Relaxed structures from a DFT study of Rh on Pd's site at the 1/2⟨110⟩ edge dislocation in Pd (Fm-3m)

They can include metastable forms and reference structures, such as a clean host or a free molecule. Learned potentials proposed many of the starting structures, and made any amorphous part.

The defect in the dipole's cell (Pd743Rh), relaxed in PBEsol with the first 504 atoms held:
744
Lattice="42.7653 0 0 0.0709 26.8455 2.3746 0 0 9.4982" pbc="T T T"
Pd 17.099 1.223 0.717
Pd 42.672 1.163 0.729
Pd 2.759 1.301 0.702
Pd 5.615 1.403 0.681
Pd 8.49 1.445 0.675
Pd 11.375 1.429 0.677
Pd 14.242 1.353 0.69
Pd 28.56 7.422 0.691
Pd 31.296 7.415 0.692
Pd 34.032 7.45 0.688
Pd 25.825 7.469 0.686
Pd 36.768 7.527 0.678
Pd 23.094 7.56 0.677
Pd 17.703 7.836 0.699
Pd 2.09 7.926 0.721
Pd 36.985 0.884 0.775
Pd 39.826 1.018 0.753
Pd 15.075 7.994 0.783
Pd 4.701 8.055 0.832
Pd 12.482 8.064 0.921
Pd 9.889 8.043 1.013
Pd 7.291 8.064 0.969
Pd 1.243 3.424 1.444
Pd 15.761 3.484 1.424
Pd 4.111 3.552 1.403
Pd 7.01 3.616 1.367
Pd 9.948 3.619 1.358
Pd 12.875 3.589 1.381
Pd 35.514 3.035 1.523
Pd 38.33 3.146 1.502
Pd 18.623 3.336 1.463
Pd 41.16 3.28 1.475
Pd 27.237 9.691 1.487
Pd 29.941 9.666 1.484
Pd 32.646 9.678 1.485
Pd 35.349 9.732 1.488
Pd 24.538 9.759 1.493
Pd 38.043 9.832 1.492
Pd 21.853 9.876 1.502
Pd 19.187 10.027 1.525
Pd 40.721 9.968 1.505
Pd 0.616 10.122 1.538
Pd 16.535 10.191 1.566
Pd 3.267 10.27 1.586
Pd 5.924 10.349 1.65
Pd 13.882 10.313 1.624
Pd 37.923 16.639 1.573
Pd 40.577 16.795 1.613
Pd 0.483 16.94 1.633
Pd 16.674 16.993 1.633
Pd 3.171 17.056 1.639
Pd 5.872 17.128 1.643
Pd 11.281 17.143 1.644
Pd 13.982 17.092 1.639
Pd 8.577 17.154 1.645
Pd 11.226 10.348 1.686
Pd 8.577 10.352 1.699
Pd 8.475 5.786 1.98
Pd 11.438 5.781 2
Pd 14.426 5.729 2.107
Pd 5.493 5.775 2.059
Pd 39.642 5.413 2.242
Pd 20.17 5.457 2.229
Pd 42.453 5.544 2.21
Pd 17.334 5.599 2.187
Pd 2.546 5.68 2.16
Pd 25.754 5.236 2.28
Pd 28.529 5.183 2.29
Pd 31.3 5.176 2.292
Pd 34.073 5.216 2.284
Pd 22.97 5.331 2.259
Pd 36.852 5.298 2.267
Pd 33.977 11.957 2.293
Pd 36.66 12.037 2.307
Pd 39.332 12.167 2.324
Pd 41.996 12.32 2.348
Pd 4.317 26.004 2.342
Pd 12.827 26.043 2.337
Pd 7.152 26.075 2.332
Pd 9.99 26.089 2.332
Pd 17.918 12.384 2.362
Pd 1.894 12.47 2.375
Pd 15.253 12.525 2.39
Pd 4.564 12.58 2.404
Pd 7.238 12.622 2.434
Pd 9.909 12.623 2.443
Pd 12.581 12.602 2.422
Pd 39.099 18.989 2.442
Pd 4.473 19.346 2.444
Pd 15.414 19.299 2.449
Pd 7.209 19.397 2.438
Pd 9.945 19.406 2.438
Pd 12.681 19.374 2.441
Pd 38.553 25.603 2.409
Pd 41.402 25.748 2.385
Pd 1.48 25.888 2.362
Pd 15.665 25.943 2.352
Pd 41.786 19.131 2.461
Pd 1.74 19.254 2.455
Pd 9.933 1.444 3.05
Pd 21.734 7.62 3.048
Pd 38.132 7.58 3.047
Pd 40.849 7.706 3.042
Pd 38.405 0.949 3.139
Pd 41.248 1.09 3.115
Pd 1.333 1.235 3.09
Pd 15.671 1.293 3.078
Pd 4.186 1.359 3.065
Pd 7.05 1.432 3.051
Pd 12.811 1.399 3.056
Pd 27.192 7.44 3.064
Pd 29.928 7.414 3.066
Pd 32.664 7.428 3.065
Pd 24.458 7.51 3.056
Pd 35.4 7.484 3.058
Pd 0.767 7.849 3.065
Pd 19.036 7.759 3.056
Pd 16.382 7.917 3.107
Pd 3.401 8 3.143
Pd 37.971 14.367 3.131
Pd 13.777 8.047 3.224
Pd 40.634 14.519 3.158
Pd 0.533 14.671 3.181
Pd 16.62 14.729 3.186
Pd 3.207 14.797 3.197
Pd 13.942 14.833 3.203
Pd 5.89 14.87 3.212
Pd 8.575 14.893 3.223
Pd 11.259 14.882 3.219
Pd 3.027 21.535 3.233
Pd 5.805 21.612 3.218
Pd 8.577 21.646 3.212
Pd 11.348 21.633 3.215
Pd 14.124 21.575 3.226
Pd 5.997 8.076 3.279
Pd 40.196 21.293 3.289
Pd 0.238 21.423 3.258
Pd 8.589 8.047 3.383
Pd 11.187 8.053 3.356
Pd 8.476 3.621 3.733
Pd 11.417 3.611 3.74
Pd 17.194 3.412 3.819
Pd 42.581 3.352 3.835
Pd 2.674 3.493 3.799
Pd 14.322 3.546 3.776
Pd 5.555 3.595 3.758
Pd 34.11 2.994 3.905
Pd 36.921 3.086 3.888
Pd 39.743 3.211 3.863
Pd 20.046 3.261 3.853
Pd 25.887 9.719 3.865
Pd 28.589 9.673 3.86
Pd 31.293 9.667 3.858
Pd 33.998 9.699 3.861
Pd 23.193 9.812 3.871
Pd 36.698 9.776 3.864
Pd 20.518 9.949 3.886
Pd 39.384 9.897 3.871
Pd 42.053 10.044 3.894
Pd 17.86 10.109 3.918
Pd 1.941 10.2 3.935
Pd 4.595 10.321 3.991
Pd 12.553 10.34 4.032
Pd 15.209 10.262 3.968
Pd 39.249 16.718 3.97
Pd 41.91 16.87 4
Pd 1.825 17.003 4.012
Pd 15.33 17.049 4.011
Pd 4.52 17.098 4.015
Pd 7.224 17.146 4.019
Pd 12.632 17.124 4.016
Pd 9.929 17.153 4.02
Pd 41.49 23.557 4.024
Pd 1.553 23.69 3.998
Pd 15.594 23.741 3.99
Pd 4.367 23.796 3.978
Pd 12.782 23.831 3.973
Pd 7.174 23.86 3.968
Pd 9.977 23.872 3.967
Pd 9.901 10.349 4.076
Pd 7.252 10.355 4.055
Pd 38.644 23.414 4.054
Pd 6.989 5.788 4.382
Pd 9.954 5.783 4.352
Pd 12.933 5.767 4.423
Pd 4.006 5.738 4.491
Pd 15.892 5.67 4.529
Pd 24.363 5.279 4.645
Pd 21.572 5.391 4.62
Pd 38.245 5.352 4.63
Pd 18.758 5.527 4.585
Pd 41.043 5.477 4.601
Pd 1.108 5.613 4.563
Pd 27.142 5.204 4.661
Pd 29.914 5.174 4.666
Pd 32.686 5.19 4.664
Pd 35.461 5.252 4.652
Pd 35.319 11.989 4.675
Pd 37.998 12.097 4.69
Pd 40.665 12.242 4.71
Pd 19.249 12.303 4.723
Pd 0.562 12.397 4.736
Pd 42.824 25.82 4.747
Pd 2.899 25.951 4.726
Pd 5.735 26.046 4.71
Pd 14.246 25.999 4.718
Pd 8.571 26.089 4.706
Pd 11.409 26.073 4.708
Pd 3.228 12.533 4.763
Pd 16.587 12.46 4.75
Pd 5.901 12.609 4.794
Pd 8.574 12.625 4.817
Pd 11.244 12.617 4.81
Pd 13.917 12.572 4.78
Pd 37.772 18.913 4.79
Pd 40.437 19.062 4.831
Pd 0.378 19.195 4.834
Pd 3.105 19.305 4.824
Pd 14.048 19.342 4.819
Pd 5.841 19.377 4.815
Pd 8.577 19.406 4.812
Pd 11.313 19.395 4.813
Pd 37.128 25.535 4.797
Pd 39.978 25.675 4.771
Pd 5.615 1.403 5.43
Pd 8.49 1.445 5.424
Pd 11.375 1.429 5.426
Pd 14.242 1.353 5.44
Pd 28.56 7.422 5.44
Pd 31.296 7.415 5.441
Pd 34.032 7.45 5.437
Pd 25.825 7.469 5.435
Pd 36.768 7.527 5.427
Pd 23.094 7.56 5.426
Pd 39.493 7.641 5.417
Pd 20.381 7.686 5.423
Pd 17.703 7.836 5.448
Pd 42.196 7.776 5.423
Pd 36.985 0.884 5.524
Pd 39.826 1.018 5.502
Pd 17.099 1.223 5.466
Pd 42.672 1.163 5.478
Pd 2.759 1.301 5.452
Pd 2.09 7.926 5.47
Pd 15.075 7.994 5.532
Pd 36.638 14.301 5.492
Pd 39.303 14.441 5.519
Pd 41.965 14.597 5.545
Pd 4.701 8.055 5.581
Pd 1.869 14.739 5.564
Pd 17.954 14.658 5.551
Pd 4.548 14.841 5.579
Pd 15.282 14.788 5.569
Pd 7.233 14.886 5.593
Pd 9.917 14.891 5.597
Pd 12.601 14.864 5.586
Pd 41.603 21.359 5.647
Pd 1.634 21.482 5.619
Pd 15.515 21.529 5.611
Pd 4.417 21.579 5.599
Pd 7.191 21.635 5.588
Pd 9.963 21.645 5.587
Pd 12.735 21.609 5.594
Pd 7.291 8.064 5.718
Pd 12.482 8.064 5.67
Pd 38.778 21.224 5.683
Pd 9.889 8.043 5.763
Pd 7.01 3.616 6.116
Pd 9.948 3.619 6.107
Pd 12.875 3.589 6.13
Pd 18.623 3.336 6.212
Pd 41.16 3.28 6.225
Pd 1.243 3.424 6.193
Pd 15.761 3.484 6.173
Pd 4.111 3.552 6.153
Pd 27.237 9.691 6.236
Pd 29.941 9.666 6.233
Pd 32.646 9.678 6.234
Pd 35.349 9.732 6.237
Pd 24.538 9.759 6.242
Pd 38.043 9.832 6.241
Pd 35.514 3.035 6.272
Pd 38.33 3.146 6.251
Pd 21.853 9.876 6.251
Pd 19.187 10.027 6.274
Pd 40.721 9.968 6.254
Pd 0.616 10.122 6.287
Pd 16.535 10.191 6.316
Pd 3.267 10.27 6.336
Pd 37.923 16.639 6.322
Pd 5.771 23.834 6.346
Pd 8.575 23.873 6.341
Pd 11.379 23.858 6.343
Pd 5.924 10.349 6.399
Pd 11.226 10.348 6.435
Pd 13.882 10.313 6.373
Pd 8.577 10.352 6.448
Pd 40.577 16.795 6.362
Pd 0.483 16.94 6.382
Pd 16.674 16.993 6.382
Pd 3.171 17.056 6.388
Pd 5.872 17.128 6.392
Pd 11.281 17.143 6.393
Pd 13.982 17.092 6.388
Pd 8.577 17.154 6.395
Pd 40.069 23.486 6.413
Pd 0.141 23.626 6.385
Pd 2.961 23.748 6.362
Pd 14.187 23.792 6.355
Pd 8.475 5.786 6.729
Pd 11.438 5.781 6.749
Pd 5.493 5.775 6.808
Pd 17.334 5.599 6.937
Pd 2.546 5.68 6.909
Pd 14.426 5.729 6.856
Pd 25.754 5.236 7.029
Pd 28.529 5.183 7.039
Pd 31.3 5.176 7.041
Pd 34.073 5.216 7.034
Pd 22.97 5.331 7.008
Pd 36.852 5.298 7.016
Pd 39.642 5.413 6.991
Pd 20.17 5.457 6.978
Pd 42.453 5.544 6.959
Pd 33.977 11.957 7.042
Pd 36.66 12.037 7.057
Pd 39.332 12.167 7.073
Pd 41.996 12.32 7.097
Pd 17.918 12.384 7.111
Pd 1.894 12.47 7.124
Pd 15.253 12.525 7.139
Pd 41.402 25.748 7.134
Pd 1.48 25.888 7.111
Pd 15.665 25.943 7.102
Pd 4.317 26.004 7.091
Pd 12.827 26.043 7.086
Pd 7.152 26.075 7.082
Pd 9.99 26.089 7.081
Pd 4.564 12.58 7.153
Pd 7.238 12.622 7.183
Pd 9.909 12.623 7.192
Pd 12.581 12.602 7.171
Pd 39.099 18.989 7.191
Pd 41.786 19.131 7.21
Pd 1.74 19.254 7.204
Pd 4.473 19.346 7.193
Pd 15.414 19.299 7.198
Pd 7.209 19.397 7.187
Pd 9.945 19.406 7.187
Pd 12.681 19.374 7.19
Pd 38.553 25.603 7.159
Pd 1.333 1.235 7.839
Pd 15.671 1.293 7.827
Pd 4.186 1.359 7.814
Pd 7.05 1.432 7.799
Pd 9.933 1.444 7.799
Pd 12.811 1.399 7.805
Pd 27.192 7.44 7.813
Pd 29.928 7.414 7.815
Pd 32.664 7.428 7.814
Pd 24.458 7.51 7.805
Pd 35.4 7.484 7.807
Pd 21.734 7.62 7.797
Pd 38.132 7.58 7.796
Pd 40.849 7.706 7.791
Pd 0.767 7.849 7.814
Pd 19.036 7.759 7.804
Pd 38.405 0.949 7.887
Pd 41.248 1.09 7.864
Pd 16.382 7.917 7.856
Pd 3.401 8 7.892
Pd 37.971 14.367 7.88
Pd 40.634 14.519 7.907
Pd 0.533 14.671 7.93
Pd 16.62 14.729 7.935
Pd 3.207 14.797 7.946
Pd 13.777 8.047 7.973
Pd 5.997 8.076 8.028
Pd 13.942 14.833 7.953
Pd 5.89 14.87 7.961
Pd 8.575 14.893 7.972
Pd 11.259 14.883 7.968
Pd 40.196 21.293 8.038
Pd 0.238 21.423 8.007
Pd 3.027 21.535 7.982
Pd 5.805 21.612 7.967
Pd 8.577 21.646 7.961
Pd 11.348 21.633 7.964
Pd 14.124 21.575 7.975
Pd 8.589 8.047 8.132
Pd 11.187 8.053 8.105
Pd 2.674 3.493 8.548
Pd 14.322 3.546 8.525
Pd 5.555 3.595 8.507
Pd 8.476 3.621 8.482
Pd 11.417 3.611 8.489
Pd 36.921 3.086 8.637
Pd 39.743 3.211 8.612
Pd 20.046 3.261 8.602
Pd 17.194 3.412 8.568
Pd 42.581 3.352 8.584
Pd 25.887 9.719 8.614
Pd 28.589 9.673 8.609
Pd 31.293 9.667 8.607
Pd 33.998 9.699 8.61
Pd 23.193 9.812 8.62
Pd 36.698 9.776 8.613
Pd 20.518 9.949 8.635
Pd 39.384 9.897 8.62
Pd 42.053 10.044 8.642
Pd 34.11 2.994 8.654
Pd 17.86 10.109 8.667
Pd 1.941 10.2 8.684
Pd 4.595 10.321 8.74
Pd 15.209 10.262 8.717
Pd 39.249 16.718 8.719
Pd 41.91 16.87 8.749
Pd 1.553 23.69 8.748
Pd 15.594 23.741 8.739
Pd 4.367 23.796 8.727
Pd 12.782 23.831 8.722
Pd 7.174 23.86 8.717
Pd 9.977 23.872 8.716
Pd 9.901 10.349 8.825
Pd 12.553 10.34 8.781
Pd 7.252 10.355 8.804
Pd 1.825 17.003 8.761
Pd 15.33 17.049 8.76
Pd 4.52 17.098 8.764
Pd 7.224 17.146 8.768
Pd 12.632 17.124 8.765
Pd 9.929 17.153 8.769
Pd 38.644 23.414 8.804
Pd 41.49 23.557 8.773
Pd 6.989 5.788 9.131
Pd 9.954 5.783 9.101
Pd 4.006 5.738 9.24
Pd 12.933 5.767 9.172
Pd 18.758 5.527 9.334
Pd 1.108 5.613 9.312
Pd 15.892 5.67 9.278
Pd 27.142 5.204 9.41
Pd 29.914 5.174 9.415
Pd 32.686 5.19 9.413
Pd 24.363 5.279 9.394
Pd 35.461 5.252 9.401
Pd 21.572 5.391 9.368
Pd 38.245 5.352 9.379
Pd 41.043 5.477 9.35
Pd 35.319 11.989 9.424
Pd 37.998 12.097 9.438
Pd 40.665 12.242 9.459
Pd 19.249 12.303 9.472
Pd 0.562 12.397 9.485
Pd 3.228 12.533 9.512
Pd 16.587 12.46 9.499
Pd 5.901 12.609 9.543
Pd 13.917 12.572 9.529
Pd 37.772 18.913 9.539
Pd 37.128 25.535 9.546
Pd 39.978 25.675 9.52
Pd 42.824 25.82 9.496
Pd 2.899 25.951 9.474
Pd 5.735 26.046 9.459
Pd 14.246 25.999 9.467
Pd 8.571 26.089 9.455
Pd 11.409 26.073 9.457
Pd 8.574 12.625 9.566
Pd 11.244 12.617 9.559
Pd 40.437 19.062 9.58
Pd 0.378 19.195 9.583
Pd 3.105 19.305 9.573
Pd 14.048 19.342 9.568
Pd 5.841 19.377 9.564
Pd 8.577 19.406 9.561
Pd 11.313 19.395 9.562
Pd 39.493 7.641 10.166
Pd 20.381 7.686 10.172
Pd 42.196 7.776 10.172
Pd 36.638 14.301 10.241
Pd 39.303 14.441 10.268
Pd 41.965 14.597 10.294
Pd 1.869 14.739 10.313
Pd 17.954 14.658 10.3
Pd 4.548 14.841 10.328
Pd 15.282 14.788 10.318
Pd 7.233 14.886 10.342
Pd 9.917 14.891 10.346
Pd 12.601 14.864 10.335
Pd 4.417 21.579 10.348
Pd 7.191 21.635 10.337
Pd 9.963 21.645 10.336
Pd 12.735 21.609 10.343
Pd 38.778 21.224 10.432
Pd 41.603 21.359 10.396
Pd 1.634 21.482 10.368
Pd 15.515 21.529 10.36
Pd 0.141 23.626 11.134
Pd 2.961 23.748 11.111
Pd 5.771 23.834 11.095
Pd 14.187 23.792 11.104
Pd 8.575 23.873 11.09
Pd 11.379 23.858 11.092
Pd 40.069 23.486 11.162
Pd 19.954 1.069 0.746
Pd 28.48 0.745 0.805
Pd 31.317 0.735 0.803
Pd 25.639 0.809 0.797
Pd 34.152 0.783 0.794
Pd 22.801 0.923 0.775
Pd 29.906 2.948 1.54
Pd 27.099 2.982 1.535
Pd 32.709 2.966 1.537
Pd 24.287 3.065 1.521
Pd 21.464 3.188 1.494
Pd 24.653 16.548 1.521
Pd 35.269 16.509 1.518
Pd 22 16.684 1.576
Pd 19.346 16.852 1.613
Pd 28.661 18.774 2.129
Pd 31.264 18.769 2.125
Pd 33.857 18.745 2.241
Pd 26.071 18.798 2.231
Pd 28.609 11.937 2.281
Pd 31.292 11.929 2.281
Pd 25.926 11.981 2.296
Pd 23.248 12.076 2.315
Pd 20.58 12.22 2.336
Pd 36.458 18.836 2.372
Pd 23.466 18.876 2.375
Pd 20.825 19.04 2.444
Pd 24.229 25.501 2.439
Pd 35.702 25.473 2.437
Pd 21.368 25.647 2.406
Pd 18.513 25.803 2.376
Pd 18.135 19.187 2.457
Pd 27.084 25.418 2.464
Pd 29.956 25.372 2.463
Pd 32.841 25.394 2.457
Pd 21.378 0.994 3.135
Pd 18.527 1.147 3.106
Pd 27.285 14.219 3.072
Pd 29.956 14.198 3.056
Pd 32.627 14.201 3.072
Pd 24.614 14.285 3.105
Pd 35.302 14.25 3.103
Pd 21.946 14.413 3.136
Pd 29.899 0.734 3.179
Pd 27.059 0.772 3.177
Pd 32.735 0.751 3.174
Pd 35.568 0.828 3.16
Pd 24.22 0.862 3.163
Pd 19.285 14.578 3.163
Pd 16.913 21.476 3.25
Pd 22.578 21.198 3.335
Pd 37.345 21.155 3.335
Pd 19.724 21.345 3.284
Pd 34.409 21.05 3.429
Pd 25.52 21.089 3.419
Pd 28.456 21.044 3.506
Pd 31.425 21.032 3.52
Pd 28.635 16.476 3.805
Pd 31.284 16.468 3.805
Pd 25.694 3.018 3.904
Pd 28.503 2.959 3.913
Pd 31.307 2.95 3.914
Pd 22.877 3.123 3.883
Pd 25.981 16.51 3.856
Pd 33.939 16.476 3.86
Pd 23.325 16.607 3.925
Pd 36.596 16.566 3.922
Pd 20.674 16.77 3.972
Pd 18.012 16.927 3.999
Pd 18.426 23.612 4.015
Pd 32.886 23.206 4.137
Pd 24.144 23.316 4.101
Pd 35.778 23.279 4.095
Pd 21.276 23.46 4.051
Pd 27.033 23.237 4.153
Pd 29.954 23.202 4.158
Pd 29.961 18.78 4.484
Pd 32.561 18.75 4.548
Pd 27.362 18.765 4.551
Pd 29.95 11.929 4.654
Pd 32.634 11.938 4.66
Pd 24.586 12.02 4.68
Pd 27.267 11.953 4.662
Pd 21.913 12.143 4.699
Pd 24.771 18.814 4.686
Pd 35.154 18.774 4.686
Pd 17.088 25.876 4.738
Pd 22.154 18.959 4.792
Pd 19.486 19.117 4.829
Pd 16.777 19.247 4.829
Pd 28.523 25.393 4.844
Pd 31.404 25.379 4.835
Pd 34.274 25.425 4.823
Pd 25.65 25.457 4.833
Pd 22.794 25.575 4.797
Pd 19.939 25.726 4.765
Pd 28.621 14.204 5.435
Pd 31.291 14.197 5.435
Pd 25.64 0.808 5.545
Pd 34.152 0.783 5.543
Pd 22.799 0.923 5.524
Pd 19.953 1.069 5.495
Pd 25.95 14.242 5.462
Pd 33.964 14.217 5.461
Pd 23.279 14.34 5.496
Pd 20.616 14.494 5.525
Pd 28.479 0.745 5.553
Pd 31.319 0.736 5.553
Pd 18.315 21.414 5.64
Pd 35.89 21.093 5.749
Pd 21.146 21.273 5.682
Pd 24.041 21.132 5.754
Pd 29.941 21.039 5.903
Pd 32.91 21.031 5.861
Pd 26.993 21.051 5.859
Pd 21.464 3.188 6.244
Pd 27.308 16.482 6.201
Pd 29.958 16.475 6.172
Pd 32.609 16.466 6.203
Pd 29.905 2.947 6.289
Pd 27.099 2.981 6.284
Pd 32.709 2.966 6.286
Pd 24.288 3.064 6.27
Pd 24.652 16.543 6.267
Pd 35.269 16.509 6.268
Pd 22 16.684 6.324
Pd 19.345 16.852 6.362
Pd 37.214 23.342 6.447
Pd 22.708 23.383 6.449
Pd 19.848 23.537 6.407
Pd 17.008 23.68 6.376
Pd 28.491 23.214 6.533
Pd 31.423 23.199 6.524
Pd 34.337 23.231 6.492
Pd 25.585 23.262 6.505
Pd 28.658 18.779 6.878
Pd 31.261 18.771 6.874
Pd 28.609 11.937 7.031
Pd 31.292 11.929 7.03
Pd 25.927 11.979 7.046
Pd 33.856 18.745 6.99
Pd 26.065 18.77 6.992
Pd 23.248 12.074 7.064
Pd 20.579 12.22 7.085
Pd 36.457 18.836 7.121
Pd 23.465 18.875 7.121
Pd 18.512 25.803 7.125
Pd 20.825 19.04 7.192
Pd 18.135 19.186 7.206
Pd 27.084 25.412 7.218
Pd 29.967 25.38 7.214
Pd 32.843 25.394 7.206
Pd 24.219 25.509 7.19
Pd 35.702 25.473 7.185
Pd 21.365 25.649 7.155
Pd 27.286 14.221 7.822
Pd 29.955 14.2 7.806
Pd 32.626 14.201 7.821
Pd 29.899 0.732 7.929
Pd 27.059 0.77 7.926
Pd 32.736 0.752 7.924
Pd 35.569 0.828 7.91
Pd 24.22 0.859 7.911
Pd 21.378 0.994 7.885
Pd 18.527 1.147 7.855
Pd 24.614 14.282 7.854
Pd 35.302 14.25 7.851
Pd 21.946 14.411 7.885
Pd 19.285 14.577 7.912
Pd 19.725 21.345 8.034
Pd 16.913 21.476 7.999
Pd 22.583 21.197 8.089
Pd 37.345 21.155 8.084
Pd 34.407 21.05 8.18
Pd 25.537 21.077 8.208
Pd 28.474 21.047 8.28
Pd 31.425 21.033 8.271
Pd 22.878 3.122 8.632
Pd 25.981 16.507 8.609
Pd 28.63 16.489 8.556
Pd 31.282 16.469 8.554
Pd 33.938 16.476 8.609
Pd 25.694 3.017 8.653
Pd 28.503 2.958 8.662
Pd 31.307 2.95 8.663
Pd 23.324 16.601 8.672
Pd 36.596 16.566 8.671
Pd 20.673 16.769 8.72
Pd 18.012 16.927 8.748
Pd 24.142 23.315 8.847
Pd 35.778 23.279 8.844
Pd 21.276 23.46 8.8
Pd 18.426 23.612 8.765
Pd 27.036 23.222 8.907
Pd 29.962 23.208 8.906
Pd 32.887 23.207 8.886
Pd 29.96 18.78 9.233
Pd 27.353 18.797 9.309
Pd 32.56 18.751 9.296
Pd 29.95 11.93 9.403
Pd 32.634 11.938 9.409
Pd 24.586 12.02 9.43
Pd 27.267 11.954 9.412
Pd 21.913 12.142 9.449
Pd 24.758 18.799 9.433
Pd 35.154 18.774 9.435
Pd 22.149 18.956 9.542
Pd 22.793 25.574 9.548
Pd 19.939 25.726 9.515
Pd 17.088 25.876 9.487
Pd 19.485 19.117 9.578
Pd 16.777 19.247 9.578
Pd 28.523 25.392 9.59
Pd 31.408 25.381 9.587
Pd 34.275 25.426 9.573
Pd 25.65 25.454 9.578
Pd 25.949 14.245 10.211
Pd 28.621 14.208 10.184
Pd 31.291 14.196 10.184
Pd 33.965 14.217 10.21
Pd 23.279 14.34 10.246
Pd 20.616 14.494 10.274
Pd 21.148 21.272 10.43
Pd 18.314 21.414 10.389
Pd 24.055 21.128 10.506
Pd 35.892 21.093 10.498
Pd 32.907 21.032 10.611
Rh 27.014 21.063 10.613
Pd 29.936 21.037 10.656
Pd 29.959 16.474 10.921
Pd 27.307 16.487 10.951
Pd 32.61 16.465 10.952
Pd 17.008 23.68 11.125
Pd 25.6 23.249 11.242
Pd 34.336 23.231 11.241
Pd 37.213 23.343 11.197
Pd 22.711 23.382 11.197
Pd 19.849 23.537 11.156
Pd 28.478 23.2 11.278
Pd 31.422 23.2 11.275
